{"formula": "La2TiZnAs2O2", "sg": "P-4m2", "xc": "r²SCAN", "lanthanum electric field gradient (V_zz) [×10²¹ V/m²]": 6.07, "asymmetry parameter of the electric field gradient at La": 0.23, "unsigned quadrupole coupling constant (QCC) of La [MHz]": 30.2, "frequency of the uppermost La NQR line [MHz]": 6.44, "zinc electric field gradient (V_zz) [×10²¹ V/m²]": 2.97, "asymmetry parameter of the electric field gradient at Zn": 0.01}
{"formula": "Ra2Fe2O5", "sg": "P4/mmm", "xc": "r2SCAN+U shifted to the HSE06 gap", "ordinary refractive index at 589 nm": 2.33, "refractive index n_c at 589 nm": 2.18}
{"formula": "C14H26CoO20S2", "sg": "P-1", "xc": "r2SCAN+U+rVV10", "hole effective mass m_h* at 15° from the b* axis [m₀]": 2.6, "hole effective mass m_h* at 15° from [100] [m₀]": 9.3}
{"formula": "Cs3TbTm2Se6", "sg": "C2/m", "xc": "r2SCAN+rVV10", "m_e* along a [m₀]": 0.42, "electron effective mass along the b axis [m₀]": 0.42, "effective electron mass along c* [m₀]": 0.54}